Calculated properties

LDA gives a film, in (110) orientation, of MgAg₂Cu (ca. 11 Å thick, outermost silver exchanged for lithium) a work function φ of 3.4 eV.
r2SCAN gives La₃Ru₂Cu₄ (010) (C2/m) (8.4 Å slab) a work function φ of 3.3 eV.
r2SCAN predicts that SrPtAuAl₅ (100) (Imm2) (6.2 Å slab) has a work function φ of 4.0 eV.
PBEsol predicts that RuPdGeSi (100) (Pmn2₁) (9.4 Å slab) has a work function φ of 4.7 eV.
LDA gives CrRh₃ (311) (Pm-3m) (6.8 Å slab) a work function φ of 4.9 eV.
r2SCAN predicts that the (001) surface of NbGe (P213) (12.7 Å film) has a work function φ of 4.1 eV.
rVV10 predicts that a sheet of OsTlOCl4 (C2/m) (2 layers) has a work function φ of 6.7 eV.
r2SCAN gives the (100) surface of LaZn3Al (I4mm) (6.5 Å film) a work function φ of 3.6 eV.
r2SCAN gives a film, in (100) orientation, of SrIr₂Si₂ (thickness t ≈ 8 Å (ordered-cell indices)) a work function φ of 3.7 eV.
r2SCAN gives CoVO₄ (110) (Cmcm) (13.5 Å slab) a work function φ of 5.2 eV.
LDA predicts that Y₂ScGa₆ (10-10) (P6/mmm) (12.7 Å slab) has a work function φ of 4.3 eV.
PBEsol predicts that the (10-10) surface of Pd2NiSb6 (P-31m) (11.4 Å film) has a work function φ of 4.6 eV.